Calculations on CdCl2 [Pnnm, orthorhombic] with HSE06 yield a calculated energy band gap of 4.13 eV. When CdCl2 (phase not stated) is measured, the band gap is 6.7 eV (35 K, approximate, onset of interband transition above exciton peak, reflectance). With HSE06, we obtain for beta-SnF2 [P212121] a calculated energy band gap of 4.33 eV. With DD-r2SCANH with spin-orbit coupling, we obtain for ClIZn [I2_12_12_1, orthorhombic] a calculated energy band gap of 5.65 eV. Calculations on O3W [R3, rhombohedral] with r²SCAN yield a calculated energy band gap of 2.57 eV. In experiments on O3W (P21/c), the band gap is 2.8 eV (approximate).